Computed values

the reaction SiI3OCH(CH2N(CH3)2)(CH3)* → SiI2OCH(CH2N(CH3)2)(CH3)* + I* on Ni/Si-terminated NiSi(111)
functional: harmonic transition-state theory on rev-vdW-DF2
remark: this method missed its lab check on barriers; it probably has a faster way to split
base-10 logarithm of the forward reaction rate constant in s⁻¹ at 200 °C: 10.4
base-10 logarithm of the forward reaction rate constant in s⁻¹ at 300 °C: 10.9
base-10 logarithm of the forward reaction rate constant in s⁻¹ at 400 °C: 11.2
log10 of the backward rate constant in site⁻¹ s⁻¹ at 300 °C and unit coverages: -2.7
log10 of the reaction probability per gas-surface collision at 300 °C: 0.0